Simulation summary

r2SCAN+rVV10//rev-vdW-DF2 predicts that the H-transfer step from adsorbed CF3CHO to the Rh(100) surface, CF3CHO* → CF3CO* + H* (remark: the same calculation in rev-vdW-DF2 missed its lab check) has a forward activation barrier from the adsorbed reactant of 0.08 eV and a saddle-point energy with respect to the gaseous reactant of -1.85 eV. HSE06+D3(BJ) gives the H interstitial near the amorphous HfO2/monolayer WS2 interface (0.4 Å into the monolayer WS2 from interface 1, bonded to 1 O at charge +1, bonded to 1 Hf at charge -1) (remark: one site in one model; a metastable level; its depth differs with its charge; this method missed its lab check; includes rebonding) a frozen-geometry 0 → -1 transition level above the valence-band top of monolayer WS2 of 1.99 eV, an ionic relaxation energy in charge state -1 after a vertical transition from charge state 0 of 1.36 eV and a configuration-coordinate difference ΔQ between the 0 and -1 charge states of 9.4 amu^½ Å. rev-vdW-DF2 predicts that the band of the symmetric C-H stretch of CH3 bonded to Ir (one mode per cell) at the reacting site before the step Me* → CH2* + H* (earlier: Me is adsorbed alone) on clean Ir(111) surface (1.0 nm² cell) (remark: not checked against measurements) has an integrated IR absorption intensity per cell, polarised along the surface normal of 2.9 km/mol. RPBE predicts that Ti substituting for Ni at the coincidence interface of NiAl(110) with Si-terminated 3C-SiC(111) (one solute atom per 1.16 nm², matched at 10:14 surface cells, rotated by 10.9°, SiC strained by 1.4% and -0.6%) (remark: not checked against measurements; an idealized interface, with no sites tried inside the SiC) has a segregation energy at the most stable site, relative to a substitutional site in bulk NiAl (negative = favorable segregation) of -2.14 eV. HSE06 gives Br_P in 3C-gallium monophosphide (with the pure elements as reservoirs) (remark: not checked against measurements) a formation energy with the Fermi level at midgap of 1.79 eV, a ground-state defect charge for E_F − E_V = E_g/2 of 2 e, an energy of formation for net charge +2 with the electron chemical potential at the VBM of -0.47 eV, an energy of formation for net charge +1 with the electron chemical potential at the VBM of 1.16 eV and an energy of formation for net charge 0 with the electron chemical potential at the VBM of 3.13 eV. ωB97M-V/C-PCM//B3LYP-D4 predicts that the aqueous-phase reaction of HF2⁻ with SiH(SiH3)2-SiH3 (Si cluster model) that breaks the Si-Si bond (6 further explicit waters, etchant at 1 mol/L, associative path) (remark: this method missed its lab check; rough, as its top isn't a saddle) has an activation free energy at 25 °C (largest rise from the reactants or any earlier minimum) of 127.5 kJ/mol and a log10(k_Eyring/s⁻¹) per bond at 25 °C with 1 mol/L etchant of -9.5. r2SCAN gives an In atom (bonded to 5 O; 3.86 Å from the defect) at an O vacancy (charge 0; the missing O was bonded to 4 In; nearest metals In at 1.4 Å, In at 2.1 Å, In at 2.2 Å, In at 2.5 Å and In at 3.8 Å) in amorphous In-Ga-Zn oxide (In:Ga:Zn = 10:1:1) (remark: such values missed their lab check, which had only other elements; a learned potential made the glass; it may ionize in a larger cell; the sign means little, as η is near 1) a ¹¹⁵In quadrupole coupling C_Q (eQV_zz/h) of 251 MHz and an asymmetry η_Q of the quadrupole coupling tensor of 0.94. HISS gives a Si dangling bond (backed by three Si) with P in place of the Si near the interface of SiO2 on Si0.75Ge0.25(001) strained to Si (0.8 Å into the Si0.75Ge0.25 from interface 2) (remark: one site in one model; not checked against measurements) a passivation reaction energy (negative if exothermic) exchanging atoms with black P and Si (Fermi level at mid-gap of Si0.75Ge0.25) of -1.30 eV. r2SCAN gives an O atom (bonded to 1 In, 1 Ga and 2 Zn; 2.91 Å from the defect) at an O vacancy (charge +2; the missing O was bonded to 2 In and 1 Ga; nearest metals Ga at 2.3 Å, In at 2.5 Å, Zn at 2.6 Å, In at 2.9 Å and Zn at 3.2 Å) in amorphous InGaZnO4 quenched at 3 K/ps (remark: such values missed their lab check; a learned potential made the glass; includes a lasting rearrangement of the glass) a ¹⁷O C_Q of 4.47 MHz and an asymmetry η_Q of the quadrupole coupling tensor of 0.39. harmonic transition-state theory on rev-vdW-DF2 predicts that the surface step Zr(CH3)2* + H* → Zr(CH3)* + CH4* on the Al-terminated (110) surface of D0_23 ZrAl3 (remark: this method missed its lab check on barriers; the saddle is only one stage's, and another may be higher; DFT didn't follow the whole path) has a log10 of the forward rate coefficient in s⁻¹ per surface site at 200 °C, for unit coverages of the reactants of 4.3, a log10 of the forward rate coefficient in s⁻¹ per surface site at 300 °C, for unit coverages of the reactants of 6.0, a log10 of the forward rate coefficient in s⁻¹ per surface site at 400 °C, for unit coverages of the reactants of 7.2 and a common logarithm of the rate constant of the back reaction in s⁻¹ per site, at 300 °C and unit coverages of 5.4. PBEsol ΔSCF on r2SCAN+rVV10 geometries predicts that a surface Zr atom (bonded to 5 O, and to O of the adsorbate; 1.2 Å below the adsorbate-free surface's top heavy atom; one of 2 alike) beside reacted MoO2Cl2 (split into ClMoO2 (on O and Zr) and Cl (on Zr)) on bare monoclinic-phase ZrO2 (001) substrate (coverage 0.93 per nm²) (remark: its lab check passed, but had no case like this; the surface is metastable, as it has a lower form; its calibration, in a metal, may not carry over; other products may be lower; less sure for a transition metal in a compound) has a binding energy E_b of the zirconium 3d5/2 level with respect to the vacuum level of the surface without adsorbates (calibrated to one measured line) of 186.93 eV. RPBE//rev-vdW-DF2 gives MoO2I2 on Mo(321) with 16.2 preadsorbed B atoms per nm² (1.11 nm² cell) (remark: the same calculation in rev-vdW-DF2 missed its lab check on clean surfaces; it may split as it lands; the search may have missed a lower arrangement of the layer; the clean surface was searched harder than the layer) a weakening of adsorption relative to the clean surface (positive if weaker) of 3.30 eV. RPBE predicts that Mn diffusion along the coincidence interface of Cu(111) with N-terminated wurtzite AlN(000-1) (matched at 13:9 surface cells, rotated by 13.9°, AlN strained by -2.2% and -2.2%) (remark: the same calculation in r2SCAN missed its lab check; an idealized interface; the cell's two interfaces act on each other across the thin layer) has an energy of substitutional Mn above the most favourable Mn configuration there of 0.00 eV and an excess energy of the Mn_Cu–V_Cu defect complex over the most favorable Mn state there of 0.16 eV. ωB97X-D3(BJ) gives gas-phase NH3 activation by CoH(PF3)3 through oxidative addition to yield CoH2(NH2)(PF3)3 (remark: a species has a lower, rearranged form; the path may end in a higher isomer of the product; a species is a high-lying quintet, not what would really form) a ΔS_r(T = 298 K, P = 1 bar) of -111.2 J/(mol K) and a reaction zero-point energy change ΔE_ZPE of -16.0 kJ/mol. r2SCAN+rVV10 gives Zn/1T-TiS2 monolayer with one upper-face S monovacancy (one Zn atom, no substrate) (where it lands from below) (remark: this method missed its lab check) a height relative to the layer mid-plane (negative below) of -2.26 Å. r2SCAN gives Al on Hf's site next to Ta on Hf's site in monoclinic HfO2 [P21/c] (charge 0, atom: Ta with 7 O at 1.95 to 2.26 Å, part of the defect) a ground-state Bader charge of Ta of 2.93 e.